{"compound": "exchange reaction RuCl2(CO)3(g) + Al(CH3)3(g) → Ru(CH3)Cl(CO)3(g) + Al(CH3)2Cl(g)", "method": "transition-state theory with Eckart tunneling on PBE0-D3(BJ)//ωB97X-D3(BJ) (ωB97X-V for some structures)", "remark": "not checked against measurements; in ωB97M-V at 300 °C it's limited by collisions, so only an upper bound; overstated, as the saddle lies below the reactants; the pair may be trapped as a complex", "log10(k∞/cm³ molecule⁻¹ s⁻¹) at 100 °C": -9.5, "log10(k∞/cm³ molecule⁻¹ s⁻¹) at 200 °C": -9.5, "log10(k∞/cm³ molecule⁻¹ s⁻¹) at 300 °C": -9.4, "log10(k∞/cm³ molecule⁻¹ s⁻¹) at 400 °C": -9.5}
{"compound": "V_O defect in amorphous In-W oxide, In/W = 14/1", "method": "HISS", "remark": "a learned potential made the glass; leaves out levels buried in the valence band; some of its traps are shallow in r2SCAN, and may ionise in a larger cell", "standard deviation over sites of the occupied Kohn-Sham defect level, charge 0 [eV]": 0.51}
{"compound": "bare In0.5Ga0.5As(110)", "system": "etch step (*AsH)(*Br)2GaBr → the surface without it + GaBr3(g) (GaBr3 leaving; once the site has reacted with 3 HBr), 1.46 nm² cell", "method": "RPBE//r2SCAN+rVV10", "remark": "not checked against measurements; the alloy is an ordered stand-in", "ΔE_rxn (to separated products) [eV]": 0.44}
{"compound": "loss of one H atom from adsorbed N2H4 to the Ir(211) surface, leaving NH2NH* and H*, at a fluorine precoverage of 12.8 atoms per nm²", "system": "slab cell with a surface area of 1.09 nm²", "method": "optB88-vdW//rev-vdW-DF2", "remark": "not checked against measurements; the layer rearranges into a higher form than its reference, and a lower one may exist", "reaction energy relative to isolated adsorbed species, without coadsorbate interactions [eV]": 1.00}
{"compound": "aqueous conversion of [Fe(C2H7NO)2(H2O)2]²⁺ (octahedral, quintet, ligand bound by 2 alcohol OH and 2 amine N, protonated at coordinated alcohol O ×2) to [Fe(C2H7NO)2(H2O)3]²⁺ (octahedral, quintet, ligand bound by 1 alcohol OH and 2 amine N, protonated at alcohol O and coordinated alcohol O)", "system": "balanced by liquid water; ligand, in any protonation state: ethanolamine", "method": "ωB97M-V/SMD//B3LYP-D4 with 12 explicit outer waters and a learned potential's vibrations", "remark": "not checked against measurements; unsure by about 10 kJ/mol", "standard Gibbs free energy change at 25 °C [kJ mol⁻¹]": 7.0}
{"compound": "Σ37 (610)[001] symmetric tilt grain boundary in fcc Au", "method": "r2SCAN + Landauer transport", "remark": "this method missed its lab check; a lower structure may exist", "area-specific resistance [fΩ m²]": 0.183, "mean electron reflectivity [%]": 13.8, "Landauer conductance per unit area [×10¹⁵ S/m²]": 0.7556}
{"compound": "BN", "space_group": "F-43m", "system": "S on N's site next to a vacancy of B, in its lowest form at each charge", "method": "DFT (r2SCAN)", "remark": "not checked against measurements", "ε(-/2-) − Ev [eV]": 2.88, "∂(ε(-1/-2) − E_VBM)/∂P [meV/GPa]": 16, "pressure coefficient of the (-1/-2) transition level relative to the conduction band, as depth below the CBM [meV/GPa]": -12}
{"compound": "the reaction CH3I* → CH3* + I* on Al/Cu-terminated η2-CuAl(001) (axes b < c < a)", "method": "harmonic transition-state theory on r2SCAN+rVV10//rev-vdW-DF2", "remark": "the same calculation in rev-vdW-DF2 missed its lab check on barriers", "base-10 logarithm of the forward reaction rate constant in s⁻¹ at 200 °C": 7.1, "base-10 logarithm of the forward reaction rate constant in s⁻¹ at 300 °C": 8.0, "base-10 logarithm of the forward reaction rate constant in s⁻¹ at 400 °C": 8.6, "300 °C reverse rate constant per site at unit coverages, log10(k/s⁻¹)": -9.8, "log10 of the probability of reaction per surface impingement from the gas at 300 °C": -1.8}
{"compound": "InAl7N8", "space_group": "Cm", "system": "Li on Al's site, an ordered alloy, on the 2a site with 4 N neighbours at a mean 1.91 Å, with the pure elements as reservoirs", "method": "hybrid DFT (HSE06)", "remark": "not checked against measurements", "defect formation energy at the valence band maximum (q = +3) [eV]": 5.41, "defect formation energy at the valence band maximum (q = +2) [eV]": 5.69}
{"compound": "Ga-Zn-O in the amorphous phase (Ga:Zn at. ratio 1:1)", "system": "O atom (bonded to 1 Ga and 2 Zn at 1.79 to 2.01 Å), quenched structure 6, no defects", "method": "LAK on r2SCAN geometries", "remark": "such values missed their lab check; a learned potential made the glass; the sign means little, as η is near 1", "oxygen-17 quadrupolar coupling C_Q [MHz]": 4.37}
{"compound": "reconstructed hydroxylated tetragonal SrTiO3(001) with SrO termination, μ2-OH bridging two Sr plus lattice OH, after adsorption of 3.3 HCl/nm²", "system": "surface area of 1.21 nm² per cell", "method": "HSE06//r2SCAN+rVV10", "remark": "a rebuilt layer, which a real surface needn't reach", "vacuum level shift relative to the unmodified surface, referenced to the electrostatic potential deep in the slab [eV]": 1.48}
{"compound": "clean cobalt (0001) surface", "system": "ordered monolayer of the phosphonic acid C7H9O3P (R-PO(OH)2 → RPO3H* + ½ H2, R = benzyl), grafting density 3.81 molecules/nm², 2 per simulation cell", "method": "rev-vdW-DF2", "remark": "not checked against measurements", "reaction energy per molecule relative to the uncoated surface and gas-phase molecules (negative = favorable) [eV]": -2.13, "energy change per unit area on reaction of the gas with the uncoated surface (negative if energy is released) [eV/nm²]": -8.1, "bare-surface work function Φ0 [eV]": 5.23}